{"compound": "a shorted capacitor of wurtzite Al0.67Sc0.33N (0001) between Mo(110) electrodes", "system": "8 cation planes thick, ordered alloy with zigzag chains of the rarer cation, bcc Mo strained to fit the film, single domain, with Mg in place of all the outermost cations at its top interface, polarized toward the top interface, planes counted from the interface that the polarization points away from", "method": "r2SCAN+rVV10", "remark": "not checked against measurements; an interface reacted", "average atoms-in-molecules (AIM) charge per cation in cation layer 7 [e]": 2.22, "average atoms-in-molecules (AIM) charge per cation in cation layer 8 [e]": 1.58}
{"compound": "a shorted capacitor of polar (Pca21) ZrO2 (001) between Mo(110) electrodes", "system": "8 cation planes thick, bcc Mo strained to fit the film, abrupt single-domain model, polarization counted from cubic fluorite, with 1/2 F added for each outermost cation at its top interface, polarized away from the top interface, planes counted from the interface that the polarization points away from", "method": "r2SCAN+rVV10", "remark": "not checked against measurements", "average atoms-in-molecules (AIM) charge per cation in cation layer 7 [e]": 2.67, "average atoms-in-molecules (AIM) charge per cation in cation layer 8 [e]": 2.25}